Calculated properties

aqueous conversion of [WO2Cl(OH)3]²⁻ (distorted octahedral, singlet) to [WO3Cl(OH)]²⁻ (trigonal bipyramidal, singlet), balancing H2O in the liquid state / LC-ωPBE-D3(BJ)/SMD//B3LYP-D4 with no outer waters (remark: not checked against measurements) / standard Gibbs energy change at 25 °C: 8.8 kJ/mol
aqueous conversion of [Cu(C2H3O3)(H2O)4]⁺ (octahedral, doublet, ligand bound by 1 alcohol OH and 1 carboxyl O, protonated at coordinated alcohol O) to [Cu(C2H3O3)(H2O)5]⁺ (octahedral, doublet, ligand bound by 1 carboxyl O, protonated at alcohol O), balanced by liquid water; ligand, in any protonation state: glycolate / LC-ωPBE-D3(BJ)/SMD//B3LYP-D4 with no outer waters (remark: not checked against measurements) / standard Gibbs energy change at 25 °C: 6.9 kJ/mol
aqueous conversion of [Sr(C2H3O2)(H2O)8]⁺ (capped square antiprismatic, singlet, ligand bound by 1 carboxyl O) to [Sr(C2H3O2)(H2O)6]⁺ (dodecahedral, singlet, ligand bound by 2 carboxyl O), balanced by liquid water; ligand, in any protonation state: acetate / ωB97M-V/SMD//B3LYP-D4 with no outer waters (remark: not checked against measurements) / standard Gibbs energy change at 25 °C: -12.0 kJ/mol
aqueous conversion of [Cu(C7H3NO4)(H2O)2]⁻ (tetrahedral, singlet, ligand bound by 1 carboxyl O and 1 ring N) to [Cu(C7H3NO4)(H2O)]⁻ (square planar, singlet, ligand bound by 2 carboxyl O and 1 ring N), balanced by liquid water; ligand, in any protonation state: dipicolinate / ωB97M-V/SMD//B3LYP-D4 with 12 explicit outer waters and a learned potential's vibrations (remark: not checked against measurements; unsure by about 10 kJ/mol) / standard Gibbs energy change at 25 °C: 16.0 kJ/mol
aqueous conversion of [CoF2(H2O)4] (octahedral, quartet) to [CoF2(H2O)3] (trigonal bipyramidal, quartet), balancing H2O in the liquid state / PBE0-D3(BJ)/SMD//B3LYP-D4 with no outer waters (remark: not checked against measurements) / standard Gibbs energy change at 25 °C: -2.2 kJ/mol
the aqueous conversion of [Hg(C2H7NO)(H2O)3]²⁺ (roughly trigonal bipyramidal, singlet, ligand bound by 1 alcohol OH and 1 amine N, protonated at coordinated alcohol O) to [Hg(C2H7NO)(H2O)4]²⁺ (square pyramidal, singlet, ligand bound by 1 amine N, protonated at alcohol O), balanced by liquid water; ligand, in any protonation state: ethanolamine / PBE0-D3(BJ)/SMD//B3LYP-D4 with no outer waters (remark: not checked against measurements) / standard Gibbs energy change at 25 °C: 8.8 kJ/mol
the aqueous conversion of [Ge(C2H3O2)(C2H4O2)(OH)3] (trigonal bipyramidal, singlet, ligand bound by 2 carboxyl O, protonated at carboxyl O) to [Ge(C2H3O2)(C2H4O2)(OH)3(H2O)] (octahedral, singlet, ligand bound by 2 carboxyl O, protonated at carboxyl O), balanced by liquid water; ligand, in any protonation state: acetate / ωB97M-V/SMD//B3LYP-D4 with 12 explicit outer waters and a learned potential's vibrations (remark: not checked against measurements; unsure by about 10 kJ/mol) / standard Gibbs energy change at 25 °C: 12.0 kJ/mol
aqueous conversion of [NbO(H3SiO4)(OH)3(H2O)]⁻ (distorted octahedral, singlet, ligand bound by 1 O, protonated at O ×3) to [NbO(H2SiO4)(OH)2(H2O)]⁻ (octahedral, singlet, ligand bound by 2 O, protonated at O ×2), balanced by liquid water; ligand, in any protonation state: silicate / LC-ωPBE-D3(BJ)/SMD//B3LYP-D4 with no outer waters (remark: not checked against measurements) / standard Gibbs energy change at 25 °C: 10.2 kJ/mol
aqueous conversion of [Ni(OH)(H2O)5]⁺ (octahedral, triplet) to [Ni(OH)(H2O)4]⁺ (square pyramidal, triplet), balancing H2O in the liquid state / LC-ωPBE-D3(BJ)/SMD//B3LYP-D4 with no outer waters (remark: not checked against measurements) / standard Gibbs energy change at 25 °C: 15.4 kJ/mol
the aqueous conversion of [Cd(C6H4O2)(H2O)3] (distorted square pyramidal, singlet, ligand bound by 2 phenolic O) to [Cd(C6H5O2)(OH)(H2O)3] (trigonal bipyramidal, singlet, ligand bound by 1 phenolic O, protonated at phenolic O), balanced by liquid water; ligand, in any protonation state: catecholate / r2SCAN-D4/SMD//B3LYP-D4 with no outer waters (remark: not checked against measurements) / standard Gibbs energy change at 25 °C: 22.1 kJ/mol
aqueous conversion of [Hf(H2PO2)(OH)3(H2O)2] (distorted octahedral, singlet, ligand bound by 1 O) to [Hf(H2PO2)(OH)3(H2O)3] (pentagonal bipyramidal, singlet, ligand bound by 1 O), balanced by liquid water; ligand, in any protonation state: hypophosphite / ωB97M-V/SMD//B3LYP-D4 with no outer waters (remark: not checked against measurements) / standard Gibbs energy change at 25 °C: 26.1 kJ/mol
aqueous conversion of [Zn(C4H4NO2)(H2O)5]⁺ (octahedral, singlet, ligand bound by 1 amide N) to [Zn(C4H4NO2)(H2O)4]⁺ (trigonal bipyramidal, singlet, ligand bound by 1 amide N), balanced by liquid water; ligand, in any protonation state: succinimidate / ωB97M-V/SMD//B3LYP-D4 with no outer waters (remark: not checked against measurements) / standard Gibbs energy change at 25 °C: 5.5 kJ/mol